[DFT (r2SCAN)] Sc2ZrAg (Fm-3m, No. 225): magnetization M = 0.80 μB per atom
[DFT (r2SCAN)] Ti6ON2 (P-31m, No. 162): magnetization M = 0.00 μB per atom
[DFT (r2SCAN)] CaPr2Sn2 (P4/mbm, No. 127) (remark: 4f moments left out): magnetization M = 0.00 μB per atom
[DFT (r2SCAN)] orthorhombic VIr (remark: the magnetic order is undecided): magnetization M = 0.00 μB per atom
[DFT (r2SCAN)] Ti3Ta2C4 (C2/m, No. 12): magnetization M = 0.00 μB per atom
[DFT (r2SCAN)] Y2SeO6 (P212121, No. 19): magnetization M = 0.00 μB per atom
[DFT (r2SCAN)] La3Ga5SnO14 (P3, No. 143): magnetization M = 0.00 μB per atom
[DFT (r2SCAN)] Er2Mg2Ru (I4/mmm, No. 139) (remark: 4f moments left out): magnetization M = 0.00 μB per atom